First-principles data

According to r²SCAN + Landauer transport, the fcc Cu(111) / Os2Al3-type Os2Al3(110) junction (lower crystal first, 12:2 ratio of surface cells, max. strain 2.3%, 12° between close-packed directions of adjacent crystals) (remark: this method missed its lab check on sharp joins of pure metals; an idealized interface) has a RA product of 2.54 fΩ m², a R̄ (incident from bottom Cu) of 77.0 %, an average reflection probability of electrons arriving from the overlying Os2Al3 of 53.4 % and a Landauer conductance per unit cross-sectional area of 0.2563 ×10¹⁵ S/m².
At the r²SCAN + Landauer transport level, the Σ9 (114)[1-10] symmetric tilt grain boundary in CsCl-type IrAl (remark: this method missed its lab check on pure metals' clean boundaries; may not be converged) shows a RA product of 7.87 fΩ m², an electron reflection coefficient R (mean) of 71.3 % and a Landauer conductance per unit cross-sectional area of 0.09051 ×10¹⁵ S/m².
At the PBEsol + Landauer transport level, 7.5 O atoms/nm² at the interface between MnP-type PtSi(010) and MnP-type PtSi(010) (stacking from bottom to top, close-packed rows parallel) (remark: the same calculation in r2SCAN missed its lab check on sharp joins of pure metals; an idealized interface; a lower structure may exist) shows a RA product of 4.03 fΩ m², an electron reflection coefficient R (mean) of 63.5 % and a Landauer conductance per unit cross-sectional area of 0.1575 ×10¹⁵ S/m².
According to LAK + Landauer transport, the bcc W(110) / Pd3Si-terminated Fe2P-type Pd2Si(0001) junction (listed from the bottom up, matched at 21:4 surface cells, strained by up to 1.9%, each crystal's close-packed rows turned from the last one's by 14°) (remark: the same calculation in r2SCAN missed its lab check on sharp joins of pure metals; an idealized interface; may not be converged) has a RA product of 3.48 fΩ m², a R̄ (incident from bottom W) of 73.0 %, an average reflection probability of electrons arriving from the overlying Pd2Si of 60.6 % and a Landauer conductance per unit cross-sectional area of 0.1921 ×10¹⁵ S/m².
At the LAK + Landauer transport level, the Σ17 (530)[001] symmetric tilt grain boundary in bcc Nb (remark: the same calculation in r2SCAN missed its lab check) shows a RA product of 0.569 fΩ m², an electron reflection coefficient R (mean) of 51.5 % and a Landauer conductance per unit cross-sectional area of 0.9044 ×10¹⁵ S/m².
At the PBEsol + Landauer transport level, the Σ25 (430)[001] symmetric tilt grain boundary in CsCl-type RuAl (remark: the same calculation in r2SCAN missed its lab check on pure metals' clean boundaries; may depend on the cell's size; its magnetic state is unsure) shows a RA product of 0.807 fΩ m², an electron reflection coefficient R (mean) of 52.3 % and a Landauer conductance per unit cross-sectional area of 0.6483 ×10¹⁵ S/m².
According to PBEsol + SOC + Landauer transport, the Σ5 (790)/(11 -3 0)[001] asymmetric tilt grain boundary in bcc Ta (remark: the same calculation in r2SCAN missed its lab check) has a RA product of 0.738 fΩ m², a mean probability of electron backscattering into the (790) grain for incidence from that grain of 56.2 %, a mean probability of electron backscattering into the (11 -3 0) grain for incidence from that grain of 57.4 % and a Landauer conductance per unit cross-sectional area of 0.7700 ×10¹⁵ S/m².
At the PBEsol + Landauer transport level, the (0001) boundary between twin-related grains of WC-type MoP (remark: the same calculation in r2SCAN missed its lab check on pure metals' clean boundaries) shows a RA product of 0.166 fΩ m², an electron reflection coefficient R (mean) of 11.1 % and a Landauer conductance per unit cross-sectional area of 0.6712 ×10¹⁵ S/m².
According to LAK + Landauer transport, the Σ77 (8-23)[11-2] symmetric tilt grain boundary in fcc Rh (remark: the same calculation in r2SCAN missed its lab check; a lower structure may exist) has a RA product of 0.277 fΩ m², an electron reflection coefficient R (mean) of 39.7 % and a Landauer conductance per unit cross-sectional area of 1.435 ×10¹⁵ S/m².
At the PBEsol + SOC + Landauer transport level, the Σ3 (441)/(225)[1-10] asymmetric tilt grain boundary in fcc Ir (remark: the same calculation in r2SCAN missed its lab check; may not be converged) shows a RA product of 0.318 fΩ m², a mean probability of electron backscattering into the (441) grain for incidence from that grain of 37.6 %, a mean probability of electron backscattering into the (225) grain for incidence from that grain of 38.2 % and a Landauer conductance per unit cross-sectional area of 1.193 ×10¹⁵ S/m².
According to PBEsol + SOC + Landauer transport, the bcc Mo(110) / bcc W(110) junction (the lowest in energy of 3 small samples, listed from the bottom up, strained by up to 0.3%, close-packed rows parallel, with about 50% of the atoms exchanged at random between the two interfacial planes) (remark: the same calculation in r2SCAN missed its lab check on sharp joins of pure metals; the mixing is imposed, and needn't be stable) has a RA product of 0.326 fΩ m², a R̄ (incident from bottom Mo) of 39.6 %, a ⟨R⟩ for electrons impinging from the top W lead of 6.33 % and a Landauer conductance per unit cross-sectional area of 0.7042 ×10¹⁵ S/m².
According to LAK + Landauer transport, the Σ11 (7 7 10)/(1 1 14)[1-10] asymmetric tilt grain boundary in bcc Mo (remark: the same calculation in r2SCAN missed its lab check) has a RA product of 1.06 fΩ m², a mean probability of electron backscattering into the (7 7 10) grain for incidence from that grain of 54.7 %, a mean probability of electron backscattering into the (1 1 14) grain for incidence from that grain of 56.1 % and a Landauer conductance per unit cross-sectional area of 0.5246 ×10¹⁵ S/m².
According to PBEsol + SOC + Landauer transport, the Σ5 (430)/(100)[001] asymmetric tilt grain boundary in fcc Au (remark: the same calculation in r2SCAN missed its lab check) has a RA product of 0.322 fΩ m², a mean probability of electron backscattering into the (430) grain for incidence from that grain of 23.4 %, a mean probability of electron backscattering into the (100) grain for incidence from that grain of 20.7 % and a Landauer conductance per unit cross-sectional area of 0.6852 ×10¹⁵ S/m².
At the LDA + Landauer transport level, the [1-100] symmetric tilt grain boundary with boundary plane (22-41) in hcp Ti (remark: the same calculation in r2SCAN missed its lab check; its magnetic state is unsure) shows a RA product of 0.939 fΩ m², an electron reflection coefficient R (mean) of 37.7 % and a Landauer conductance per unit cross-sectional area of 0.4011 ×10¹⁵ S/m².
According to PBEsol + SOC + Landauer transport, the hcp Ru(0001) / fcc Ir(111) junction (listed from the bottom up, strained by up to 0.3%, close-packed rows parallel) (remark: the same calculation in r2SCAN missed its lab check; an idealized interface) has a RA product of 0.319 fΩ m², a R̄ (incident from bottom Ru) of 31.7 %, a ⟨R⟩ for electrons impinging from the top Ir lead of 39.1 % and a Landauer conductance per unit cross-sectional area of 1.112 ×10¹⁵ S/m².
At the r²SCAN + Landauer transport level, the Σ9 (114)[1-10] symmetric tilt grain boundary in fluorite CoSi2 (remark: this method missed its lab check on pure metals' clean boundaries) shows a RA product of 1.61 fΩ m², an electron reflection coefficient R (mean) of 56.3 % and a Landauer conductance per unit cross-sectional area of 0.3491 ×10¹⁵ S/m².
According to r²SCAN + Landauer transport, the Cu/Cl/Cu sandwich with fcc (111) leads and an Cl coverage of 12 atoms/nm² (from bottom to top, no twist between close-packed directions, aligned leads) (remark: this method missed its lab check on sharp joins of pure metals; an idealized interface; tunneling, so only an order of magnitude) has a RA product of 182 fΩ m², an electron reflection coefficient R (mean) of 99.5 % and a Landauer conductance per unit cross-sectional area of 0.005482 ×10¹⁵ S/m².
According to PBEsol + Landauer transport, hcp Ru(0001) / 3.5 Cl atoms nm⁻² / hcp Ru(0001) (stacking from bottom to top, close-packed rows parallel) (remark: the same calculation in r2SCAN missed its lab check on sharp joins of pure metals; an idealized interface; a lower structure may exist) has a RA product of 0.400 fΩ m², an electron reflection coefficient R (mean) of 40.3 % and a Landauer conductance per unit cross-sectional area of 1.009 ×10¹⁵ S/m².
According to PBEsol + Landauer transport, the bcc Mo(110) / D023 Al3Zr(114) junction (lower crystal first, 16:2 ratio of surface cells, max. strain 1.9%, 15° between close-packed directions of adjacent crystals) (remark: the same calculation in r2SCAN missed its lab check on sharp joins of pure metals; an idealized interface) has a RA product of 2.01 fΩ m², a R̄ (incident from bottom Mo) of 77.2 %, an average reflection probability of electrons arriving from the overlying Al3Zr of 30.7 % and a Landauer conductance per unit cross-sectional area of 0.2683 ×10¹⁵ S/m².
At the PBEsol + Landauer transport level, the CsCl-type RuAl(110) / 4 atomic planes of bcc W(110) / CsCl-type RuAl(110) junction (stack given from the bottom up, 2/4/2 in-plane cell matching, maximum strain 3.9%, parallel close-packed rows) (remark: the same calculation in r2SCAN missed its lab check on sharp joins of pure metals; an idealized interface) shows a RA product of 5.57 fΩ m², an electron reflection coefficient R (mean) of 88.1 % and a Landauer conductance per unit cross-sectional area of 0.1581 ×10¹⁵ S/m².
According to r²SCAN + Landauer transport, the (109) symmetric tilt boundary with tilt axis [010] in C11b MoSi2 (remark: this method missed its lab check on pure metals' clean boundaries; sensitive to the cell, as the crystal has few channels; may not be converged) has a RA product of 8.94 fΩ m², an electron reflection coefficient R (mean) of 53.7 % and a Landauer conductance per unit cross-sectional area of 0.06006 ×10¹⁵ S/m².
According to LAK + Landauer transport, the Σ35 (513)[11-2] symmetric tilt grain boundary in rock-salt TaC (remark: the same calculation in r2SCAN missed its lab check on pure metals' clean boundaries) has a RA product of 1.11 fΩ m², an electron reflection coefficient R (mean) of 54.7 % and a Landauer conductance per unit cross-sectional area of 0.4914 ×10¹⁵ S/m².
According to r²SCAN + Landauer transport, the bcc Mo(110)/melt-quenched W5Si3/bcc Mo(110) junction with a W5Si3 thickness of about 10 Å (lowest-energy of 3 small samples, layers listed bottom to top, close-packed rows parallel) (remark: this method missed its lab check on sharp joins of pure metals; a learned potential made the glass; the film is partly ordered) has a RA product of 2.81 fΩ m², an electron reflection coefficient R (mean) of 76.5 % and a Landauer conductance per unit cross-sectional area of 0.2725 ×10¹⁵ S/m².
At the r²SCAN + Landauer transport level, the fcc Cu(111) / 7 atomic planes of N-terminated WC-type TaN(0001) / fcc Cu(111) junction (stacking sequence from the bottom, 4:3:4 surface-cell match, coherency strain at most 0.4%, relative azimuthal rotation of close-packed rows between neighbours 30° then 30°, twin relationship between the leads) (remark: this method missed its lab check on sharp joins of pure metals; an idealized interface) shows a RA product of 5.81 fΩ m², an electron reflection coefficient R (mean) of 86.7 % and a Landauer conductance per unit cross-sectional area of 0.1492 ×10¹⁵ S/m².